2H-MoS<sub>2</sub> (P63/mmc) substitutionally doped with selenium to 7.7×10²⁰ cm⁻³ (2.08% of the sulfur sites), bulk layered compound, periodic impurities in the neutral charge state, lattice vectors from r2SCAN+rVV10 before doping, SOC off / TASK on r2SCAN+rVV10 geometries (remark: not checked against measurements) / energy of the conduction valley at K relative to the valley between Γ and K (undoped host) -0.072 eV